First-principles data

| Compound | System | Method | Remark | Quadrupole coupling C_Q of ¹⁷O [MHz] |
|---|---|---|---|---|
| amorphous In-Ga oxide (In:Ga = 1:2) | O atom (bonded to 3 Ga; 2.71 Å from the defect) at an O vacancy holding one H (charge +1; as H on metal; the missing O was bonded to 2 In and 2 Ga; nearest metals Ga at 1.9 Å, In at 2.1 Å, In at 2.3 Å, Ga at 2.5 Å and Ga at 3.7 Å) | HSE06 on r2SCAN geometries | such values missed their lab check; a learned potential made the glass; the structure isn't a minimum in HSE06 | 5.15 |